Computed values

| formula | case | theory | remark | result |
|---|---|---|---|---|
| beta-Si3N4 (0001) surface, 6.0 NH2/nm² + 6.0 NH/nm² | reaction N-H* + N-SiH(NMe2)2* → (N)2SiH(NMe2)* + HNMe2 (later ligand exchange; following N-H* + SiH(NMe2)3 → N-SiH(NMe2)2* + HNMe2; the grafted Si is bonded to one NH of the surface), cell cross-section 1.50 nm² parallel to the surface | HSE06-D3(BJ)//r2SCAN+rVV10 | not checked against measurements | energy change of reaction to the separated products at the most favorable site identified 0.86 eV |
| reaction AlH(hfac)* → Al(hfac)* + H* on Al-terminated θ-CuAl2(001) | hfac: hexafluoroacetylacetonate | optB88-vdW//rev-vdW-DF2 | this method puts whole depositions too far uphill | energy change of the surface reaction, each species adsorbed on its own 0.78 eV |
| CH2CCH* → CHCCH* + H* on W(110) | - | rev-vdW-DF2 | not checked against measurements | energy change of the surface reaction, each species adsorbed on its own -0.21 eV |
| amorphous SiO2 surface with an OH density of 4.1 nm⁻² | reaction [C4H9O3P]H* + Mo(NtBu)2(NMe2)2 → [C4H9O3P]Mo(NtBu)2(NMe2)* + HNMe2 (Mo(NtBu)2(NMe2)2 = bis(tert-butylimido)bis(dimethylamido)molybdenum) at a full inhibitor layer of butylphosphonic acid (bound by BuPO3H2 + OH* → PC4H10O3* + H2O; 3.4 per nm²), cell footprint 1.45 nm² | r2SCAN+rVV10 | not checked against measurements; one patch of a glass that a learned potential made; the slab has a lower form | E(adsorbed products) − E(separated reactants) -1.00 eV; net reaction energy with reactants and products at infinite separation -0.53 eV |
| the reaction SiN(CH3)2* → N(CH3)2* + Si* on Si-terminated Mo5Si3(110) | - | optB88-vdW//rev-vdW-DF2 | not checked against measurements | energy change of the surface reaction, each species adsorbed on its own 0.12 eV |
| the reaction CCHCHCHCC* → CCHCHCHC* + C* on Ir(211) | - | optB88-vdW//rev-vdW-DF2 | not checked against measurements | energy change of the surface reaction, each species adsorbed on its own -0.22 eV |
| reaction Ru(acac)2(CO)* → Ru(acac)2* + CO* on Ru/Si-terminated CsCl-type RuSi(110) | acac: acetylacetonate | r2SCAN+rVV10//rev-vdW-DF2 | this method puts whole depositions too far uphill | energy change of the surface reaction, each species adsorbed on its own -0.25 eV |
| bare Ru(0001) slab | reaction CoCp2 → Co(C5H5)* + C5H5* (CoCp2 = bis(cyclopentadienyl)cobalt), cell footprint 1.01 nm² | r2SCAN+rVV10 | not checked against measurements | E(adsorbed products) − E(separated reactants) -4.29 eV |